We ran PET-OMAD-S (machine-learned potential) on ordered Ge0.625Si0.375 (R3m, No. 160) (under uniaxial strain of +2.4% in the [11-20] direction) and found that its lowest optical phonon at the zone centre (negative if imaginary) is 53.78 cm⁻¹. In the lab, unstrained CaBeF4 (I41/amd) shows a refractive index of 1.393 (at 589 nm, greatest principal value). When calcium fluoroberyllate (I4_1/a, No. 88) (+5.4% [110]/[001] shear strain) is calculated with r2SCAN, the lowest optical phonon at the zone centre (negative if imaginary) is 140.1 cm⁻¹, the mean electronic relative permittivity is 2.137 and the long-wavelength refractive index (mean over directions) is 1.462. When Pb4CdS3Se2 (I4mm, No. 107) ((110)-plane biaxial strain: +1.5%) is calculated with PBEsol, the lowest optical phonon at the zone centre (negative if imaginary) is -37.83 cm⁻¹. When gadolinium scandate (Pnma, No. 62) (under uniaxial strain of +1% in the [100] direction) is calculated with rigid-ion Morse (force field), the lowest optical phonon at the zone centre (negative if imaginary) is 66.65 cm⁻¹. When Cs2K3NaH4Cl2 (C2) is calculated with r2SCAN+D4, the lowest optical phonon at the zone centre (negative if imaginary) is 39.33 cm⁻¹, the mean electronic relative permittivity is 2.352 and the long-wavelength refractive index (mean over directions) is 1.534. When Au4Zn2Al (I4/mmm, No. 139) is calculated with PBEsol, the lowest optical phonon at the zone centre (negative if imaginary) is -27.18 cm⁻¹. When Y2PdGe (Amm2) is calculated with PBEsol, the lowest optical phonon at the zone centre (negative if imaginary) is 92.42 cm⁻¹. When MoIr (P4/mmm, No. 123) is calculated with HSE06, the lowest optical phonon at the zone centre (negative if imaginary) is 139.8 cm⁻¹. We ran HSE06 on silver aluminium telluride (P4_2/m, No. 84) and found that its lowest optical phonon at the zone centre (negative if imaginary) is 30.17 cm⁻¹. When ordered Mg0.75Cd0.25Te (P-43m, No. 215) (under an applied pressure of 4 GPa) is calculated with r2SCAN, the lowest optical phonon at the zone centre (negative if imaginary) is 33.22 cm⁻¹, the mean lattice thermal conductivity at 300 K is 3.617 W/(m K) and the mean lattice thermal conductivity at 300 K with a single isotope of each element is 3.676 W/(m K). We ran PET-OMat-S+D3(BJ) (machine-learned potential) on ordered Mg0.75Hg0.25Te (P-43m, No. 215) and found that its lowest optical phonon at the zone centre (negative if imaginary) is 21.77 cm⁻¹. We ran PET-MAD-S 1.6 (machine-learned potential) on K2HgSnSe4 (I-42m, No. 121) ((001)-plane biaxial strain: -3%) and found that its lowest optical phonon at the zone centre (negative if imaginary) is 37.51 cm⁻¹. We ran PBEsol on Ga4AlP4Sb (Imm2) (-2% biaxial strain in the (001) plane) and found that its lowest optical phonon at the zone centre (negative if imaginary) is 54.39 cm⁻¹. When Li3LaSb2 (P-3m1, No. 164) (keeping the Li3LaBi2 lattice) is calculated with HSE06, the lowest optical phonon at the zone centre (negative if imaginary) is 81.83 cm⁻¹. When NiCu3Mg2 (P-3m1, No. 164) (keeping the NiCu3Al2 lattice) is calculated with PBEsol, the lowest optical phonon at the zone centre (negative if imaginary) is 60.92 cm⁻¹. We ran PET-OMat-S+D3(BJ) (machine-learned potential) on ordered AlSI0.5Br0.5 (Cm, No. 8) (+2.4% [010]/[100] shear strain) and found that its lowest optical phonon at the zone centre (negative if imaginary) is 37.05 cm⁻¹.